{"compound": "Zn substituting for Ga at the NiAl(001)/GaAs(001) interface", "system": "1.56×10¹⁴ cm⁻²", "method": "r2SCAN meta-GGA", "remark": "a nearly equal site gives another shift; the reference site may not be converged; a lone dopant may differ; an idealized interface; this method failed its lab check on Si and Ge", "ΔE_seg (GaAs bulk → interface) [eV]": -0.61}
{"compound": "Sn in place of Ga at the interface of Pt(311) on GaN(10-10)", "system": "2.02×10¹⁴ per cm²", "method": "r2SCAN meta-GGA", "remark": "the reference site may not be converged; a lone dopant may differ; an idealized interface; this method failed its lab check on Si and Ge", "ΔE_seg (GaN bulk → interface) [eV]": -2.29}
{"compound": "type-A NiSi2(111)/Si(111) contact with Zr dopant on the interfacial Ni site", "system": "1.95×10¹⁴ cm⁻²", "method": "HSE06 hybrid DFT", "remark": "another sort of site lies lower; an idealized interface; the same calculation in r2SCAN failed its lab check", "ΔE_seg (NiSi2 bulk → interface) [eV]": -0.66, "Schottky barrier height change for electrons relative to the clean interface [eV]": -0.44}
{"compound": "In substituting for Si at the β-Si3N4/Si(111) interface", "system": "1.95×10¹⁴ cm⁻²", "method": "r2SCAN meta-GGA", "remark": "the reference site may not be converged; an idealized interface; this method failed its lab check", "dopant segregation energy (interface minus Si bulk) [eV]": -0.84}
{"compound": "B_Si at the PtSi(001)/Si(001) interface", "system": "0.84×10¹⁴ cm⁻²", "method": "HSE06 hybrid DFT", "remark": "another sort of site lies lower; an idealized interface; the same calculation in r2SCAN failed its lab check", "dopant segregation energy (interface minus Si bulk) [eV]": -0.83, "ΔE_seg (PtSi bulk → interface) [eV]": -1.04, "dopant energy difference (PtSi interior minus Si interior) [eV]": 0.21, "Schottky barrier height change for electrons relative to the clean interface [eV]": 0.04}
{"compound": "Si(001)/Er3Si5(11-21) heterointerface with Sb atoms occupying Si sites", "system": "0.42×10¹⁴ cm⁻²", "method": "r2SCAN meta-GGA", "remark": "a nearly equal site gives another shift; the reference site may not be converged; an idealized interface; this method failed its lab check", "dopant segregation energy (interface minus Si bulk) [eV]": -1.25, "ΔE_seg (Er3Si5 bulk → interface) [eV]": -0.70}
{"compound": "Si(111)/Er3Si5(0001) heterointerface with C atoms occupying Si sites", "system": "0.65×10¹⁴ cm⁻²", "method": "r2SCAN meta-GGA", "remark": "another sort of site lies lower; an idealized interface; this method failed its lab check", "dopant segregation energy (interface minus Si bulk) [eV]": -0.07, "ΔE_seg (Er3Si5 bulk → interface) [eV]": -0.64, "Schottky barrier height change for electrons relative to the clean interface [eV]": 0.02}
{"compound": "H as an interstitial at the interface of Si on Si0.75Ge0.25(001)", "system": "1.66×10¹⁴ per cm²", "method": "r2SCAN meta-GGA", "remark": "the alloy is an ordered stand-in", "ΔE_seg (Si0.75Ge0.25 bulk → interface) [eV]": -0.05, "dopant segregation energy (interface minus Si bulk) [eV]": 0.00, "energy to move the impurity from the Si0.75Ge0.25 interior to the silicon interior [eV]": -0.05}